Computed values

With hybrid DFT (HSE06), we obtain for LiHfBiO in P4/nmm a computed direct gap E$_{g}$^dir of 0.90 eV, a D$_{calc}$ of 9.86 g/cm3 and a decomposition energy (negative if stable) of 154 meV atom⁻¹.
Calculations on KSm$_{2}$AuO$_{5}$ in P4/mbm, tetragonal (without spin polarization) with DFT (PBE) (remark: 4f levels left out) yield a computed direct gap E$_{g}$^dir of 1.74 eV.